Calculations on an interstitial hydrogen atom next to the oxygen self-interstitial in HfZrO4 in Pc, #7 (defect with net charge -3 in the polar orthorhombic polymorph, (001) planes occupied alternately by hafnium and zirconium) with r2SCAN (remark: such values missed their lab check, which had only other elements) yield an initial-state Zr 3d binding-energy shift from the perfect crystal (one atom 1.6 Å from the defect's centre) of -0.55 eV and an initial-state Zr 3d binding-energy shift from the perfect crystal (one atom 1.8 Å from the defect's centre) of -0.29 eV.
Calculations on a magnesium-on-zirconium substitution next to a vacancy on the oxygen sublattice in baddeleyite (ZrO2) (charge state 0, at the O site coordinated by 3 Zr at 2.05–2.16 Å) with r2SCAN (remark: such values missed their lab check, which had only other elements) yield an initial-state Zr 3d binding-energy shift from the perfect crystal (one atom 2.9 Å from the defect's centre) of 0.00 eV, an initial-state Zr 3d binding-energy shift from the perfect crystal (one atom 3.2 Å from the defect's centre) of -0.06 eV, an initial-state Zr 3d binding-energy shift from the perfect crystal (one atom 3.3 Å from the defect's centre) of 0.22 eV and an initial-state Zr 3d binding-energy shift from the perfect crystal (one atom 5.7 Å from the defect's centre) of 0.31 eV.
Calculations on a fluorine-on-oxygen substitution in zircon (ZrSiO4) (net charge +1 e) with r2SCAN (remark: such values missed their lab check, which had only other elements) yield an initial-state Zr 3d binding-energy shift from the perfect crystal (one atom 2.3 Å from the defect's centre) of 0.53 eV and an initial-state Zr 3d binding-energy shift from the perfect crystal (one atom 2.5 Å from the defect's centre) of 0.48 eV.